Crystal, Space group, Case, Functional, Adsorption energy of whole CH4 in r2SCAN [eV]
ErAgTe2, P-421m, (001) surface, DFT-r2SCAN, -0.19
HfMoAl(100), Amm2, -, DFT-r2SCAN, -0.14